Formula & Symmetry & Case & Theory & Remark & Result \\
\hline
tetragonal BaIrNiAs2 & I-4m2 & (100)-oriented surface, 8.0 Å thick layer & r2SCAN & - & density of states N(E) averaged over approximately E_F ± 0.2 eV 0.530 states/eV per atom \\
tetragonal TiTaCo2Al4 & P4mm & neutral Ti on the Ta site (Ti_Ta), 32-atom host supercell, chemical potentials taken from the elemental phases & vdW-DF & doubtful: it includes the strain energy of another functional's geometry & E_f -0.56 eV \\
orthorhombic Hf2Au8Zn & Immm & - & N12 & doubtful: it includes the strain energy of another functional's geometry & ΔE_f -0.29 eV/atom \\
monoclinic Y3LuSi4 & Cm & - & r2SCAN & - & atomic volume 21.4 A^3/atom \\
tetragonal AuGeAs2 & I-42d & - & r2SCAN & - & density of states N(E) averaged over approximately E_F ± 0.4 eV 0.403 states/eV per atom \\
Ti2NbCN2 & I4/mmm & (001) surface, 12.8 Å film & r2SCAN-L & - & E_vac − E_F 2.98 eV \\
Hf4RhIn & P4/mmm & - & PBEsol & - & ΔE_f -0.41 eV/atom \\
monoclinic PdAuBi4 & P21/c & (010)-oriented surface, 10.2 Å thick layer & r2SCAN & - & surface formation energy 0.35 J/m^2 \\
tetragonal Sc2As & P4/nmm & (101)-oriented surface, 13.9 Å thick layer & r2SCAN+SOC & doubtful: it includes the strain energy of another functional's geometry & surface formation energy 1.66 J/m^2 \\
Nb5WMn4 & P4/mmm & (110) surface, 4.3 Å film & r2SCAN+rVV10 & doubtful: it includes the strain energy of another functional's geometry & surface formation energy 3.02 J/m^2 \\
monoclinic Co2Pd3Ni4 & C2/m & - & HSE06 & - & density of states N(E) averaged over approximately E_F ± 0.2 eV 0.314 states/eV per atom; near-E_F spin polarization -38.65 %; max. atomic spin moment m_s 2.343 μB \\
orthorhombic ordered PbSe0.6Te0.4 & Immm & (010)-oriented surface, 6.3 Å thick layer & HISS+SOC & - & theoretical band gap E_g 0.96 eV \\
rhombohedral Co3Zn & R-3m & - & PBEsol & - & atomic volume 11.0 A^3/atom \\
Mn2Rh3Ge & P-3m1 & (11-20) surface, 4.2 Å film & HSE06 & - & theoretical band gap E_g 0.00 eV \\
MgCd4S5 & I-4 & - & PBEsol & - & average high-frequency dielectric constant 5.737; polarization-averaged long-wavelength refractive index 2.395 \\
CrRu5Al4 & P4/mmm & (110) surface, 8.4 Å film & r2SCAN & - & E_vac − E_F 4.79 eV \\
Pb3CdSn2Se6 & P1 & Bi substituting for Pb (site 1 of 3), 1 in 6 & r2SCAN & - & unit cell dimension a 4.258 Å; unit cell dimension b 7.477 Å; c lattice constant 11.34 Å; average distance from the dopant site to its 6 nearest neighbors 3.021 Å; per-atom volume change ΔV/V_0 -0.418 % \\
trirutile-type MgBi2O6 & - & Au replacing Mg (Au_Mg), sublattice concentration 1/4 & MS-PBEl & doubtful & total magnetization of the cell 1.069 μB \\
ScPdAu4 & - & (010) film, about 9 Å thick (on the ordered crystal's own axes), with Ag for the outermost Au & r2SCAN & - & E_vac − E_F 4.31 eV \\
tetragonal ordered Mg0.4Hg0.2Zn0.4Se & I-4m2 & - & r2SCAN+SOC & - & m_e* 0.15 m_0 \\
LaSc2Al3 & P4/mmm & - & LDA & doubtful: it includes the strain energy of another functional's geometry & ΔE_f -0.41 eV/atom \\
orthorhombic BaMg5Au2 & Immm & - & r2SCAN & - & unit cell dimension a 4.415 Å; unit cell dimension b 8.221 Å; c lattice constant 10.88 Å \\
monoclinic Fe5C2 & C2/c & (001)-oriented surface, 4.9 Å thick layer & r2SCAN & doubtful & E_vac − E_F 4.16 eV \\
cubic La4Ge3 & I-43d & neutral interstitial H (H_i), 28-atom supercell, La-rich conditions & SevenNet-0 (machine-learned potential) & - & E_f -0.67 eV \\
trigonal CoPbO6At & P312 & neutral interstitial H (H_i), 27-atom host supercell, chemical potentials taken from the elemental phases & PBEsol & doubtful: the cell isn't fully relaxed & E_f 2.21 eV \\
monoclinic PtPd8As2 & C2/m & (110)-oriented surface, 3.8 Å thick layer & r2SCAN+SOC & - & E_vac − E_F 4.70 eV \\
orthorhombic LaCoIr & Imma & - & PBEsol & - & bulk modulus 163 GPa \\
Mn4RhAu3Sb4 & P-43m & - & BEEF-vdW & - & total magnetic moment per atom 1.50 μB/atom \\
rhombohedral FeCo4 & R-3m & (0001)-oriented surface, 8.0 Å thick layer & PBEsol & - & total magnetic moment per atom 1.98 μB/atom \\
monoclinic Mn2Co5 & C2/m & - & r2SCAN & - & density of states N(E) averaged over approximately E_F ± 0.4 eV 0.846 states/eV per atom; near-E_F spin polarization -38.85 %; max. atomic spin moment m_s 3.274 μB \\
tetragonal ordered SrSe0.8Te0.2 & I4/m & - & r2SCAN & - & theoretical min. direct gap 2.849 eV \\
Ba3Sc2O7 & I4/mmm & neutral O vacancy (site 3 of 3), 24-atom cell & SCAN+rVV10 & - & density of states N(E) averaged over approximately E_F ± 0.4 eV 0.707 states/eV per atom \\